1. quartz (silica) (space group #154), carbon–hydrogen defect pair (C(O)–H(i)), charge +1: r²SCAN Si Bader charge (one atom, 2.1 Å from the defect center) 3.16 e, Si Bader charge (one atom, 2.2 Å from the defect center) 3.16 e, mean Bader charge on 2 O atoms at 2.7 Å from the defect centre -1.58 e, mean Bader charge on 2 O atoms at 2.8 Å from the defect centre -1.60 e, O Bader charge (one atom, 2.9 Å from the defect center) -1.61 e, mean Bader charge on 3 O atoms at 3.0 Å from the defect centre -1.60 e
2. adsorbate-free Si(100) with buckled Si-Si dimers in a p(2×2) arrangement, Si atom (bonded to 2 H, and to 2 Si of the surface) of intact adsorbed SiH2, coverage 0.85 per nm²: r2SCAN on r2SCAN+rVV10 geometries ground-state Bader charge of Si 1.34 e, net Bader charge of the core-ionized silicon atom, core-hole charge included 0.07 e, adsorbate's uptake of Bader electrons in response to core ionisation (overstates the charge transfer) 1.50